formula; space group; case; theory; remark; result
lanthanum- and gadolinium-doped Pca2_1 HfO2 with the two dopants on 3.12% and 3.12% of the cation sites respectively and 1.56% of the O sites vacant for charge compensation; -; fully relaxed, single Hf30LaGdO63 SQS; r²SCAN+rVV10; not checked against measurements; mean electronic dielectric constant 4.71
non-crystalline Si3N4 with 4.3 surface NH2 and 4.3 surface NH per square nanometer; -; "reaction Ru(tmm)(CO)3 → Ru(tmm)(CO)2* + CO (Ru(tmm)(CO)3 = tricarbonyl(trimethylenemethane)ruthenium) at a full inhibitor layer of acetic acid (bound by AcOH + NH2* → C2H3O2* + NH3; 4.3 per nm²), less one molecule per cell,, surface cell area 1.16 nm², p = 10 Pa"; transition-state theory on r²SCAN+rVV10; "not checked against measurements; its edge-sharing tetrahedra may be unusually reactive; one patch of a glass that a learned potential made; the slab has a lower form; with estimated vibrations"; "log10(r_net / s⁻¹) per site at 150 °C, competing reactions neglected -13.0; log10(r_net / s⁻¹) per site at 250 °C, competing reactions neglected -10.6; log10(r_net / s⁻¹) per site at 350 °C, competing reactions neglected -8.9"
wurtzite AlN co-doped with 12.5% Mg and 12.5% Hf on the cation sublattice, with the dopants filling adjacent basal planes one after another; -; supercell of Al36Mg6Hf6N48, σ_ij = 0 for all components; r2SCAN; -; "basal-plane static dielectric constant at fixed strain 8.75; static dielectric constant along c at fixed strain 9.70"
amorphous indium zinc oxide with an atomic In:Zn ratio of 1:2; -; "O atom (bonded to 3 In and 1 Zn; 3.33 Å from the defect) at an O vacancy (charge +2; the missing O was bonded to 4 In; nearest metals In at 2.4 Å, In at 2.4 Å, In at 2.5 Å, In at 2.7 Å and Zn at 3.0 Å)"; r2SCAN; "such values missed their lab check; a learned potential made the glass; the structure isn't a minimum in HSE06"; "electric quadrupole coupling constant C_Q of the O-17 nucleus 2.24 MHz; quadrupolar asymmetry 0.29"
Ce-substituted ZrO2 with the tetragonal P42/nmc structure and an Ce cation fraction of 6.25%; -; coherent with the (111) plane of the polar phase at -1% biaxial strain, in its own most stable orientation, one SQS supercell (Zr30Ce2O64); r²SCAN+rVV10; -; "effective coordination number of cerium 7.6; average bond distance of Ce to its bonded neighbors 2.290 Å; effective coordination number of zirconium 6.7; average bond distance of Zr to its bonded neighbors 2.156 Å; effective coordination number of oxygen 3.4; average bond distance of O to its bonded neighbors 2.163 Å"
elementary step cyclo[C(CH2CH3)CH2CH2CHCHCH]* → cyclo[C(CH2CH3)CH2CHCHCHCH]* + H* on the Mo(321) surface; -; -; r²SCAN+rVV10//rev-vdW-DF2; not checked against measurements; ΔE_rxn (species adsorbed separately) -0.63 eV
4H-SiC; -; V_{C}–V_{C}, C(k) and C(k) sites, total magnetization 0 μ_B (q = 0) and 1 μ_B (q = -1); HISS + one-dimensional multiphonon theory with HSE06 coupling; "from an extrapolated curve; such values missed their lab check badly, and real capture can be far faster"; direct non-radiative multiphonon capture cross-section for electrons at 300 K, defect initially in charge state 0 3.2e-16 cm²
clean, distorted cubic TaN(100) surface; -; "surface Ta atom (bonded to H and 5 N; 0.5 Å below the adsorbate-free surface's top heavy atom) beside reacted AsH3 (split into AsH2 (on Ta) and H (on Ta)), adsorbed at a surface density of 0.65 × 10¹⁴ per cm²"; PBEsol ΔSCF on r²SCAN+rVV10 geometries; "its lab check passed, but had no case like this; the thin slab distorts; the surface is metastable, as it has a lower form; the slab is probably too thin, so it may be 0.4 eV off; its calibration, in a metal, may not carry over; other products may be lower"; Ta 4f7/2 BE (vs. E_F, one-point calibration to experiment) 23.60 eV
atomic C adlayer on the Si/Ti-terminated C54-TiSi2(131) surface (a < b < c); -; lateral cell area: 1.11 nm²; RPBE//rev-vdW-DF2; "not checked against measurements; the surface itself rearranges; lies above a mixture of thinner and denser layers in rev-vdW-DF2; may be far too high, as forms that rebuild the surface were set aside"; mean formation energy per adsorbate at 9.0 per nm², against CH4(g) and H2(g) 2.34 eV
reaction Ti(C2H5)CpCl2* → Ti(C2H4)CpCl2* + H* on Al-terminated Al3Ti(110); -; -; harmonic transition-state theory on RPBE//rev-vdW-DF2; "a bond is so stretched that an adsorbate may be little more than its pieces; the barrier may be too low, as DFT didn't follow the whole path; the barrier may be far too high, as the path may not begin at the reactant's lowest pose"; "decadic logarithm of the forward rate coefficient in s⁻¹ at 200 °C 4.5; decadic logarithm of the forward rate coefficient in s⁻¹ at 300 °C 5.9; decadic logarithm of the forward rate coefficient in s⁻¹ at 400 °C 6.9"
polar orthorhombic (Pca21) ZrO2 with Ta on 3.12% of the cation sites and N on 1.56% of the anion sites; -; stress-free, one quasi-random Zr31TaO63N cell; r2SCAN; not checked against measurements; "unit-cell parameter a 5.284 Å; b 5.066 Å; unit-cell parameter c 5.095 Å"
wz-AlN with a cation-site Lu concentration of 33.3%; -; (0001) film, +2% biaxial strain, one Al32Lu16N48 SQS; r2SCAN; the same calculation in r2SCAN+rVV10 missed its lab check; k_t² 22.4 %
tungsten silicide WSi2; I4/mmm; C11b phase, tensile loading in the [100] direction at a fixed hydrostatic pressure of −2 GPa, remaining stresses relaxed, stress and strain measured from the hydrostatically loaded crystal; r2SCAN; past the first instability in r2SCAN; "strain enthalpy at 15% tensile strain 285.7 meV/atom; strain enthalpy at 15.6% tensile strain 305.9 meV/atom; strain enthalpy at 16.2% tensile strain 325.1 meV/atom; strain enthalpy at 16.9% tensile strain 344.7 meV/atom; strain enthalpy at 17.5% tensile strain 363.4 meV/atom"
an O vacancy holding one H in amorphous In-Ga-Zn oxide (In:Ga:Zn = 5:1:3); -; -; HISS; "a learned potential made the glass; not checked against measurements; in r2SCAN it would probably ionise first at some sites"; "SD over sites of the lowest one-hop barrier, H moving among the metal atoms, q = +1 0.95 eV; σ over sites of the lowest single-hop barrier for metal-bonded H to hydroxyl, charge +1 0.34 eV"
aluminum nitride AlN; -; Ba_{Al}; r²SCAN with HSE06 band edges + a polaron self-interaction correction; this method missed its lab check on levels; "0–0 transition energy for electron capture starting from charge state 0 3.74 eV; Franck–Condon relaxation energy on electron trapping by the 0 charge state 0.74 eV; ⟨ħω⟩ (e⁻ capture, initial q = 0) 70 meV; lower-bound Huang-Rhys factor for capture of an electron by the defect with charge 0 10.6; classical barrier height E_b for radiationless electron capture at defect charge 0 3.01 eV; emission FWHM at 300 K for electron capture in charge state 0 0.58 eV"
molybdenum silicide MoSi2; I4/mmm; glide by [100] on the (010) slip plane, d = 1.60 Å between the atomic planes on either side of the cut; r2SCAN; not checked against measurements; "γ_usf, relaxed parallel as well as perpendicular to the slip plane 2193 mJ/m²; fractional slip displacement at the energy maximum, with lateral as well as normal relaxation 0.5"
TiN(111) capped by 1 ML O in the next-layer N positions, with one in three O bearing H; -; reaction O-H* + AlMe2(OiPr) → O-AlMe2* + iPrOH (AlMe2(OiPr) = isopropoxodimethylaluminium), slab cell with a surface area of 0.93 nm²; r²SCAN+rVV10; not checked against measurements; "final-state energy with products adsorbed, relative to reactants at infinite separation -2.59 eV; reaction energy including product desorption, relative to the separated reactants -0.45 eV; reaction energy including product desorption, relative to the separated reactants, with the surface annealed -0.83 eV; desorption energy of the gaseous by-product 2.14 eV"
oxygen vacancy with incorporated nitrogen near the interface between amorphous SiO2 and the amorphous InGaZnO4 beneath it; -; depth in a-InGaZnO4 = 1.3 Å, relative to interface 1; HISS; "one site in one model; a metastable level in HSE06; the passivant doesn't stay bonded at the defect; includes a wider rearrangement of the stack; the same calculation in HSE06 missed its lab check"; +3/+2 CTL referenced to the VBM of amorphous InGaZnO4 2.52 eV
Li-Ag-Al compound Li2AgAl; F-43m; r2SCAN-optimized geometry; r2SCAN; -; ⟨v_F⟩ 11.0 ×10⁵ m/s
yttrium- and cerium-doped Pca2_1 HfO2 with the two dopants on 12.5% and 6.25% of the cation sites respectively and 3.12% of the O sites vacant for charge compensation; -; fully relaxed, single Hf26Y4Ce2O62 SQS; PBEsol; "not checked against measurements; the polar phase is strongly distorted"; mean electronic dielectric constant 5.19
Al(CH3)3(ads) → Al(CH3)2(ads) + CH3(ads) on Cu(111); -; -; rev-vdW-DF2; this method puts whole depositions too far uphill; ΔE_rxn (species adsorbed separately) 0.06 eV
bare Ge(100), with buckled dimers (p(2×2)); -; etch step CH3F(g) → CH3 (on 1 Ge) + F (on 1 Ge) (CH3F breaking its C-F bond), 1.28 nm² cell; r²SCAN+rVV10; -; "fluorine-carbon distance in the transition-state geometry, for the bond that breaks 1.79 Å; lower bound on ν‡, the imaginary frequency at the saddle point 508 cm-1"
amorphous Al2O3 with 7.2 OH/nm²; -; Hf(NO3)4 adsorbed, slab cell with a surface area of 1.11 nm²; transition-state theory on rev-vdW-DF2//r²SCAN+rVV10; "not checked against measurements; includes a surface proton's move; one patch of a glass that a learned potential made; the slab has a lower form"; "Arrhenius activation energy for molecular desorption (250 °C) 1.84 eV; base-10 logarithm of the rate constant for desorption of the intact molecule in s⁻¹ at 150 °C -2.0; base-10 logarithm of the rate constant for desorption of the intact molecule in s⁻¹ at 250 °C 2.2; base-10 logarithm of the rate constant for desorption of the intact molecule in s⁻¹ at 350 °C 5.0; base-10 logarithm of the rate constant for desorption of the intact molecule in s⁻¹ at 450 °C 7.0"
Hf0.5Zr0.5O2 with the monoclinic P21/c structure and dual cation substitution by Y (3.12%) and Ta (3.12%); -; fully relaxed, single Hf15Zr15YTaO64 SQS; PBEsol; not checked against measurements; mean electronic dielectric constant 5.14